First-principles data

Task: estimate the hybrid DFT (HSE06) result for trigonal Hf$_2$NbC$_3$ (P$\bar{3}$m1).
Answer: bulk modulus 276 GPa

Task: estimate the DFT-PBEsol result for cubic HfTaF$_6$ (Fm$\bar{3}$m) (remark: doubtful: a missing or small moment may come from starting with too little spin, or none).
Answer: energy of formation -2.77 eV per atom

Task: estimate the DFT (LDA) result for rhombohedral CdIn$_4$P$_4$Se (R3m) (remark: doubtful: it includes the strain energy of another functional's geometry).
Answer: energy of formation -0.26 eV per atom

Q: What does rMS-RPBEl give for V2ZrN (Cmmm)?
A: The energy of formation is -0.68 eV per atom.